## aminated monoclinic HfO2(001), with 3.8 bridging NH2 and 3.8 bridging OH per nm², tricarbonyl(trimethylenemethane)ruthenium adsorbed, 1.06 nm² cell, gas at 10 Pa
transition-state theory on r2SCAN+rVV10 results
remark: not checked against measurements; a lower, reacted state exists; the slab has a lower form
log10 of the equilibrium site occupancy (fraction of sites) by the intact molecule at 250 °C, neglecting reactions: -7.6